DFT results

When rhombohedral Zn4CuNi4Ta in R-3m is calculated with r2SCAN meta-GGA, the net magnetic moment μ is 0.00 μB/atom.